Simulation summary

K<sub>2</sub>O<sub>4</sub>PTl (No. 121); HSE06+BSE; lowest direct exciton binding energy: 1.052 eV; optical gap (lowest bright exciton): 3.780 eV; index of refraction n at a wavelength of 589 nm accounting for electron-hole attraction: 1.978
H<sub>6</sub>HfK<sub>2</sub>(10-10) surface (No. 189), 5.4 Å film; HSE06+BSE; lowest direct exciton binding energy: 1.479 eV; optical gap (lowest bright exciton): 2.366 eV
Br<sub>4</sub>CdGe (No. 12), two-dimensional crystal, 1 layer; G0W0+BSE; lowest direct exciton binding energy: 1.236 eV; optical gap (lowest bright exciton): 4.209 eV
ordered In<sub>0.25</sub>Ga<sub>0.75</sub>Se<sub>0.75</sub>S<sub>0.25</sub> (No. 6), two-dimensional crystal, 1 layer; HSE06+BSE; lowest direct exciton binding energy: 0.568 eV; optical gap (lowest bright exciton): 2.317 eV
Ba3PbO4 (P4mm); HSE06+BSE; lowest direct exciton binding energy: 0.496 eV; optical gap (lowest bright exciton): 2.809 eV; index of refraction n at a wavelength of 589 nm accounting for electron-hole attraction: 2.421
Cs<sub>2</sub>F<sub>6</sub>RbSc (No. 225); HSE06+BSE; lowest direct exciton binding energy: 2.617 eV; optical gap (lowest bright exciton): 6.302 eV; index of refraction n at a wavelength of 589 nm accounting for electron-hole attraction: 1.586
Zr2SiGeO8 (I-4m2); HSE06+BSE; lowest direct exciton binding energy: 0.846 eV; optical gap (lowest bright exciton): 5.942 eV; index of refraction n at a wavelength of 589 nm accounting for electron-hole attraction: 2.069
Ag<sub>3</sub>Cl<sub>4</sub>Li (No. 121); HSE06+BSE; lowest direct exciton binding energy: 0.641 eV; optical gap (lowest bright exciton): 2.788 eV; strong-absorption edge at α = 10 × 10⁴ cm⁻¹: 2.700 eV; reflectance at 589 nm: 9.917 %; index of refraction n for 589 nm light: 1.919
IrSF (P3m1), sheet, 1 layer; HSE06+BSE; lowest direct exciton binding energy: 1.337 eV; optical gap (lowest bright exciton): 2.160 eV
BiSeBr (P63mc), sheet, 1 layer; HSE06+BSE; lowest direct exciton binding energy: 0.681 eV; optical gap (lowest bright exciton): 2.071 eV
Br<sub>2</sub>Cd (No. 166), two-dimensional crystal, 1 layer; HSE06+BSE; lowest direct exciton binding energy: 1.311 eV; optical gap (lowest bright exciton): 3.589 eV
PtSe<sub>4</sub>Ti (No. 12), two-dimensional crystal, 1 layer; HSE06+BSE; lowest direct exciton binding energy: 0.511 eV; optical gap (lowest bright exciton): 0.892 eV
SrSb2O6 (C2/m); G0W0+BSE; lowest direct exciton binding energy: 0.741 eV; optical gap (lowest bright exciton): 4.236 eV; index of refraction n at a wavelength of 589 nm accounting for electron-hole attraction: 1.831
AlLa<sub>2</sub>O<sub>6</sub>Sc (No. 148); HSE06+BSE (remark: doubtful); lowest direct exciton binding energy: 0.583 eV; optical gap (lowest bright exciton): 5.640 eV; index of refraction n at a wavelength of 589 nm accounting for electron-hole attraction: 2.176
ordered Mg<sub>0.5</sub>Hg<sub>0.5</sub>S(100) surface (No. 33), 3.5 Å film; HSE06+BSE; lowest direct exciton binding energy: 1.238 eV; optical gap (lowest bright exciton): 1.853 eV
alpha-BeO; HSE06+BSE; lowest direct exciton binding energy: 0.862 eV; optical gap (lowest bright exciton): 8.671 eV; strong-absorption edge at α = 10 × 10⁴ cm⁻¹: 8.467 eV; reflectance at 589 nm: 7.244 %; index of refraction n for 589 nm light: 1.736; index of refraction n for 193 nm light: 1.930 [experiment: exciton binding energy = 175 meV (wurtzite), refractive index = 1.72 (hexagonal, at 589 nm)]
Al<sub>2</sub>BaO<sub>7</sub>Sb<sub>2</sub> (No. 155); HSE06+BSE; lowest direct exciton binding energy: 0.816 eV; optical gap (lowest bright exciton): 3.840 eV; index of refraction n at a wavelength of 589 nm accounting for electron-hole attraction: 2.011
ClH<sub>4</sub>N (No. 215); HSE06+BSE; lowest direct exciton binding energy: 0.677 eV; optical gap (lowest bright exciton): 5.768 eV; index of refraction n at a wavelength of 589 nm accounting for electron-hole attraction: 1.789 [experiment: ClH4N (solid, Pm-3m): refractive index = 1.64 (single crystal, visible region)]
RbCdSbBr3Cl3 (P1); HSE06+BSE; lowest direct exciton binding energy: 0.919 eV; optical gap (lowest bright exciton): 3.055 eV; index of refraction n at a wavelength of 589 nm accounting for electron-hole attraction: 2.221
Mg<sub>3</sub>O<sub>8</sub>V<sub>2</sub> (No. 166); HSE06+BSE; lowest direct exciton binding energy: 1.608 eV; optical gap (lowest bright exciton): 3.508 eV; strong-absorption edge at α = 10 × 10⁴ cm⁻¹: 3.406 eV; reflectance at 589 nm: 12.39 %; index of refraction n for 589 nm light: 2.086
F<sub>3</sub>Tl(010) surface (No. 62), 3.5 Å film; HSE06+BSE; lowest direct exciton binding energy: 2.391 eV; optical gap (lowest bright exciton): 2.273 eV
tetragonal YNbO4 (I41/a); HSE06+BSE; lowest direct exciton binding energy: 0.951 eV; optical gap (lowest bright exciton): 4.892 eV; strong-absorption edge at α = 10 × 10⁴ cm⁻¹: 5.127 eV; reflectance at 589 nm: 14.11 %; index of refraction n for 589 nm light: 2.203
AsCaO<sub>8</sub>PSr<sub>2</sub> (No. 160); G0W0+BSE; lowest direct exciton binding energy: 0.947 eV; index of refraction n at a wavelength of 589 nm accounting for electron-hole attraction: 1.763
BaO<sub>8</sub>P<sub>2</sub>Ti (No. 147); HSE06+BSE; lowest direct exciton binding energy: 1.233 eV; optical gap (lowest bright exciton): 3.678 eV; strong-absorption edge at α = 10 × 10⁴ cm⁻¹: 3.711 eV; reflectance at 589 nm: 11.09 %; index of refraction n for 589 nm light: 1.998